Computed values

According to DFT (r2SCAN), neutral Mo_Zr (site 2 of 4) in HfZr4MoN6 [Pm] (periodic cell with 24 atoms) has a near-Fermi-level density of states (DOS, window half-width ≈ 0.4 eV) of 0.429 states/eV per atom.

According to PET-OMAD-S (machine-learned potential), YPtAg2 [I4/mmm] has a stiffness matrix element C44 of 51.41 GPa, a Poisson's ratio (Voigt–Reuss–Hill average) of 0.340, a longitudinal wave speed cL in a polycrystal of 3.828 km/s, a speed of sound (shear waves, polycrystal) of 1.883 km/s and a Debye characteristic temperature from elastic data of 239.3 K.

According to r²SCAN+D3(BJ)-ATM, neutral V_Cl (2-fold site) in a sheet of silver tetrachloroaurate (AgAuCl4) (periodic cell with 36 atoms) has a net spin magnetic moment per cell of 1 μ_B and a maximum site-projected spin moment of 0.367 μ_B.

According to r²SCAN+SOC, BaGaSbF [P4/nmm] has a near-Fermi-level density of states (DOS, window half-width ≈ 0.2 eV) of 0.177 states/eV per atom.

At the SOGGA level, Bi_Sb in U3Pd3Sb4 [I-43d] (1/16 substitution) shows a net spin magnetic moment per cell of 24 μ_B and a maximum site-projected spin moment of 2.027 μ_B.

According to hybrid DFT (HSE06), a LuTeH(11-20) slab [P-6m2] (film thickness 3.9 Å) has a calculated band-gap energy of 1.54 eV.

At the DFT (r2SCAN) level, a neutral Ta vacancy (site 1 of 2) in a sheet of Ta2W2MoS10 (30-atom cell, from the pure elements) shows a formation energy of 6.55 eV.

At the DFT (r2SCAN) level, a TiCo(100) slab [Pnma] (film thickness 5.2 Å) shows an E_vac − EF of 3.38 eV.